Computed values

CdZn5S6 (Cm), neutral Zn vacancy (site 4 of 5), 24-atom cell | vdW-DF-C09 (remark: doubtful: the moment doesn't fit the electron count, so bands are partly filled on this k-mesh) | total magnetization of the cell: 1.492 μB | largest atomic spin magnetic moment: 0.347 μB
CaMnGe2O7 (C2, monoclinic), neutral argon interstitial, supercell of 33 atoms | r2SCAN | total magnetization of the cell: 9 μB | largest atomic spin magnetic moment: 2.642 μB
kaliochalcite (KH3Cu2S2O10), neutral sulfur self-interstitial, supercell of 36 atoms | LDA+U | total magnetization of the cell: 1.972 μB | largest atomic spin magnetic moment: 0.677 μB
BaCa2P2 (P-3m1, trigonal), neutral calcium-site vacancy, supercell of 45 atoms | mBEEF | total magnetization of the cell: 2 μB | largest atomic spin magnetic moment: 0.221 μB
ZnTe (F-43m, cubic), iridium on the zinc site, 1 in every 16 substituted | r2SCAN+rVV10 | total magnetization of the cell: 3 μB | largest atomic spin magnetic moment: 1.413 μB
chalcopyrite ZnGeAs2, tantalum on the germanium site, 1 in every 8 substituted | r2SCAN | total magnetization of the cell: 1 μB | largest atomic spin magnetic moment: 0.519 μB
In2NP (P3m1), Sn substituting for P (site 3 of 4), 25% Sn | PBEsol (remark: doubtful) | total magnetization of the cell: 0.160 μB | largest atomic spin magnetic moment: 0.053 μB
ilmenite-type ZnTiO3 (R-3), Mg substituting for Ti, 1 in 8 | r2SCAN | total magnetization of the cell: 2 μB | largest atomic spin magnetic moment: 0.217 μB
KFeO2 (I-42d, tetragonal), silver on the potassium site, 1 in every 8 substituted | vdW-DF-cx | total magnetization of the cell: 0.000 μB | largest atomic spin magnetic moment: 3.551 μB
SnGeS2Se2 (P3m1, trigonal), phosphorus on the selenium site (next to 3 Ge), 1 in every 8 substituted | r2SCAN+rVV10 | total magnetization of the cell: 1 μB | largest atomic spin magnetic moment: 0.394 μB
RuSeTe (P2_13, cubic), neutral antisite ruthenium on the tellurium sublattice, supercell of 24 atoms | r2SCAN | total magnetization of the cell: 2 μB | largest atomic spin magnetic moment: 1.242 μB
TlMnSbI6 (P312), neutral Li interstitial, 27-atom cell | r2SCAN | total magnetization of the cell: 14 μB | largest atomic spin magnetic moment: 4.623 μB
Ca3VN3 (Cmcm), Pb substituting for V, 1 in 4 | PBEsol | total magnetization of the cell: 0.993 μB | largest atomic spin magnetic moment: 0.268 μB
fergusonite YNbO4 (C2/c, monoclinic), ruthenium on the yttrium site, 1 in every 4 substituted | TM | total magnetization of the cell: 5 μB | largest atomic spin magnetic moment: 3.730 μB
Li8TeSe3O16 (P2, monoclinic), neutral lithium-site vacancy (site 5 of 5), supercell of 28 atoms | PBEsol+SOC | total magnetization of the cell: 1 μB | maximum absolute m_orb over all atomic sites: 0.003 μB
PbCdBr2I2 (C2/m, monoclinic), neutral lead-site vacancy, supercell of 36 atoms | rVV10 (remark: doubtful: the moment doesn't fit the electron count, so bands are partly filled on this k-mesh) | total magnetization of the cell: 0.881 μB | largest atomic spin magnetic moment: 0.089 μB
CsLiI2 (P4/nmm, tetragonal), neutral iodine self-interstitial, supercell of 64 atoms | MVS | total magnetization of the cell: 1 μB | largest atomic spin magnetic moment: 0.298 μB
MnBiS2Br (C2/m), neutral Mn vacancy (next to 4 Br and 2 S), 30-atom cell | revTPSS (remark: not the ground state) | total magnetization of the cell: 23 μB | largest atomic spin magnetic moment: 4.232 μB
FeSi-type RuSi (P2_13, cubic), platinum on the ruthenium site, 1 in every 16 substituted | LAK (remark: doubtful: the moment doesn't fit the electron count, so bands are partly filled on this k-mesh) | total magnetization of the cell: 1.001 μB | largest atomic spin magnetic moment: 0.147 μB
YCuPbS3 (Pnma, orthorhombic), bismuth on the lead site, 1 in every 8 substituted | r2SCAN | total magnetization of the cell: 1 μB | largest atomic spin magnetic moment: 0.296 μB
α-SnS (Pnma, orthorhombic), niobium on the tin site, 1 in every 16 substituted | r2SCAN | total magnetization of the cell: 3 μB | largest atomic spin magnetic moment: 1.722 μB
Cu2ZnSiS4 (Pmn2_1, orthorhombic), bismuth on the zinc site, 1 in every 4 substituted | PBEsol | total magnetization of the cell: 1 μB | largest atomic spin magnetic moment: 0.247 μB
In3GaAl3P7 (Cm, monoclinic), neutral indium-site vacancy (site 1 of 3), supercell of 42 atoms | PBEsol (remark: doubtful) | total magnetization of the cell: 0.232 μB | largest atomic spin magnetic moment: 0.061 μB
KCd2F5 (Immm, orthorhombic), sulfur on the fluorine site (3-fold site), 1 in every 20 substituted | r2SCAN | total magnetization of the cell: 1 μB | largest atomic spin magnetic moment: 0.606 μB
Rb4AuICl2 (P2/m, monoclinic), neutral gold-site vacancy, supercell of 32 atoms | PBEsol | total magnetization of the cell: 1 μB | largest atomic spin magnetic moment: 0.017 μB
NpOS (P4/nmm, tetragonal), phosphorus on the sulfur site, 1 in every 8 substituted | HSE12s | total magnetization of the cell: 23 μB | largest atomic spin magnetic moment: 2.780 μB
CdZn6S7 (R3m, rhombohedral), neutral hydrogen interstitial, supercell of 42 atoms | vdW-DF-cx (remark: doubtful: the moment doesn't fit the electron count, so bands are partly filled on this k-mesh) | total magnetization of the cell: 0.875 μB | largest atomic spin magnetic moment: 0.288 μB
gamma-Mg2GeO4, phosphorus on the oxygen site, 1 in every 32 substituted | r2SCAN | total magnetization of the cell: 1 μB | largest atomic spin magnetic moment: 0.390 μB
cinnabar-type CdTe, tungsten on the cadmium site, 1 in every 12 substituted | WC (remark: doubtful: the moment doesn't fit the electron count, so bands are partly filled on this k-mesh) | total magnetization of the cell: 2.111 μB | largest atomic spin magnetic moment: 1.558 μB
CsNaTiO3 (Cmcm, orthorhombic), phosphorus on the oxygen site (6-fold site), 1 in every 18 substituted | TM | total magnetization of the cell: 1 μB | largest atomic spin magnetic moment: 0.343 μB
K3AlO3 (C2/m, monoclinic), neutral aluminum-site vacancy, supercell of 28 atoms | r2SCAN+rVV10 | total magnetization of the cell: 3 μB | largest atomic spin magnetic moment: 0.912 μB
CaSc4NiO8 (R3m, rhombohedral), neutral nickel-site vacancy, supercell of 56 atoms | PBEsol | total magnetization of the cell: 4 μB | largest atomic spin magnetic moment: 1.519 μB